First-principles data

Task: estimate the HSE06 result for the chlorine-beryllium pair (Cl$_{C}$–Be$_{Si}$) in 4H-SiC (P6$_{3}$mc, No. 186) (at the h site of C and the k site of Si, spin moment 1 μB in charge state 0 and 0 μB in charge state -1) (remark: depends on the cell's size).
Answer: transition level above valence band (0/-1) 2.85 eV and transition level below conduction band (0/-1) 0.29 eV

Q: What does HISS give for B on Al's site next to interstitial H in wurtzite AlN (P63mc) (net spin 1 μB at charge 0 and 0 μB at charge -1, in a metastable form at charge -1) (remark: one charge is never the lowest (negative U); this method missed its lab check)?
A: The transition level above valence band (0/-1) is 5.47 eV and the transition level below conduction band (0/-1) is 1.14 eV.